DFT results

DFT-PBEsol run on wz-ZnO with a cation-site Be concentration of 8.33%, (0001) film, 0% biaxial strain, one Zn44Be4O48 SQS (remark: not checked against measurements) finished: a = 3.182 angstrom, cell length c = 5.140 angstrom
DFT-HSE06 run on magnesium monoxide (Fm-3m), P_O center, charge +2, spin 1/2, about C2 symmetry, nucleus: O with 6 Mg at 2.08 to 2.14 Å, 3.22 Å from the atom with the most spin, mean of 2 alike (remark: this charge is never the stable one) finished: ¹⁷O A_iso = -6.00 MHz, anisotropic ¹⁷O hyperfine coupling constant b (A∥ = a + 2b) = -3.32 MHz, nuclear quadrupole coupling constant of ¹⁷O = 0.62 MHz, asymmetry parameter η = 0.33, ∫(ρ↑ − ρ↓) dV over the atom's Voronoi cell = 0.019 electrons, Ns↑ − Ns↓ in the atom's PAW sphere = 0.001 electrons
DFT-HSE06 run on Si vacancy near the SiO2/Si(110) interface, 2.9 Å deep on the Si side of interface 1, 4 Si bonds at the site (remark: one site in one model; shallow levels aren't counted; a nearby site is lower; a lower state of another sort isn't counted) finished: charge state of lowest formation energy with EF at the silicon valence band edge = 0.00 e, equilibrium defect charge for the Fermi level at EC of Si = -2 e
r2SCAN-D4//ωB97X-D3(BJ) run on gas-phase dissociative electron attachment e⁻ + SiH(OMe)3 → Si(OMe)3 + H⁻ (remark: not checked against measurements) finished: thermochemical threshold at 0 K = 3.22 eV
r2SCAN + spin-orbit coupling run on Ca3Au4 (R-3), r2SCAN structure finished: ballistic conductance per unit area across the (0001) plane = 0.300 ×10¹⁵ S/m², ballistic conductance per unit area across the (10-10) plane = 0.259 ×10¹⁵ S/m², ballistic conductance per unit area across the (11-20) plane = 0.260 ×10¹⁵ S/m², ballistic conductance per unit area across the (10-11) plane = 0.297 ×10¹⁵ S/m²
DFT-HSE06 run on a-ZrO2/a-Al2O3 interface with a nearby oxygen vacancy, interface 1, depth 4.2 Å into a-ZrO2, 3 zirconium neighbors (remark: one site in one model; this method missed its lab check) finished: Fermi contact coupling of 91Zr at the atom carrying the most spin, charge state +1 = -49.6 MHz
DFT-r2SCAN run on As on the Si site at the (112)[1-10] symmetric tilt grain boundary in C11b WSi2, one impurity atom per 0.82 nm² (remark: not checked against measurements) finished: free-surface minus interface segregation energy per solute atom (Rice-Wang, negative = embrittling), with the most stable site on either fracture surface = -1.24 eV, work of separation with solute minus that without, per area (solute at the most stable site of either fracture surface) = -0.24 J/m^2, free-surface segregation energy ΔE_seg^FS in WSi2, relative to the solute on a substitutional bulk site, for the most stable site on either fracture surface (negative = segregation favored) = -2.04 eV
transition-state theory on r2SCAN+rVV10 run on a-Al2O3 slab with 7.2 surface OH per nm², bis(cyclopentadienyl)cobalt adsorbed, cell footprint 1.11 nm², gas pressure set to 10 Pa (remark: not checked against measurements; one patch of a glass that a learned potential made; the slab has a lower form) finished: log10 of the equilibrium site occupancy (fraction of sites) by the intact molecule at 250 °C, neglecting reactions = -5.4
r2SCAN+rVV10 run on a-TiO2 slab with 4.1 surface OH per nm², full inhibitor layer of trimethoxy(propyl)silane (bound by Si(nPr)(OMe)3 + H* → SiC5H13O2* + CH4O), 1.46 nm² slab cell, inhibitor loading 2.0 molecules/nm² (remark: one patch of a glass that a learned potential made; sensitive to the site) finished: highest occupied state of the slab referenced to the vacuum level = -6.54 eV, energy of the slab's lowest empty electronic level with the vacuum level at zero = -3.84 eV
DFT-PBEsol run on nickel monoaluminide (Pm-3m), randomly located carbon interstitial defects (C_i), 11.8 per 100 host sites, initial site from a DFT search (remark: the interstitials may not be on their most stable site; many interstitials left their starting site; the lattice partly rebuilt itself on relaxing; a cell changed shape, which a film might not allow; not fully relaxed) finished: minimum C–C nearest-neighbor distance = 2.75 angstrom, minimum C–Al nearest-neighbor distance = 1.90 angstrom, minimum C–Ni nearest-neighbor distance = 1.84 angstrom, minimum Al–Al nearest-neighbor distance = 2.53 angstrom, minimum Al–Ni nearest-neighbor distance = 2.30 angstrom, minimum Ni–Ni nearest-neighbor distance = 2.43 angstrom
rev-vdW-DF2 run on Ni-doped Cu(111) (one substitutional Ni in the topmost layer) (remark: this method missed its lab check on pure metals) finished: substitutional defect formation energy E_f (μ_Ni from ferromagnetic bulk Ni, μ_Cu from bulk Cu) = 0.19 eV, segregation energy relative to the equivalent site 4.1 Å below the surface (negative if this site is favored) = 0.26 eV
HSE06 ΔSCF on r2SCAN+rVV10 geometries run on dehydrated a-SiO2 (strained, exposed Si sites, 1.4 free OH nm⁻²), I atom (in HfI4; bonded to Hf, and to Si of the surface) of reacted HfI4 (inserted into a surface Si-O bond), θ = 0.69 nm⁻² (remark: not checked against measurements; one small patch, and a learned potential made the glass; the surface is metastable, as it has a lower form; other products may be lower) finished: I 3d5/2 binding energy minus that of I bonded to Hf in gaseous HfI4 = -0.05 eV
PBE0-D3(BJ)//ωB97X-D3(BJ) run on gaseous IrClBr3⁺, singlet, cation of: tribromochloroiridium finished: singlet–triplet splitting ΔEST (triplet minus singlet, no ZPE) = 0.40 eV
HSE06 on r2SCAN+rVV10 geometries run on polar o-phase (Pca21) HfO2 (101) film with 8 layers of metal ions and vacuum on both sides, polarization along c, 1 OH⁻ adsorbed on the positive surface and 1 H⁺ on the negative surface per 36 Å² cell (remark: this method missed its lab check; sensitive to the arrangement of H; the k-mesh can miss a band edge) finished: ionization energy from the bulk VBM at the positive polar surface = 7.08 eV, IE from the bulk valence band edge (P⁻ face) = 6.80 eV
ωB97M-V//ωB97X-D3(BJ) run on the gas-phase dissociation NiHBr⁺ (rearranged) → NiBr + H⁺ (remark: not checked against measurements) finished: fragmentation energy at 0 K = 7.55 eV
ωB97M-V//ωB97X-D3(BJ) run on Br atom elimination from CHClBrI upon gas-phase electron capture to leave the CHClI⁻ anion (remark: not checked against measurements) finished: thermochemical threshold at 0 K = 0.79 eV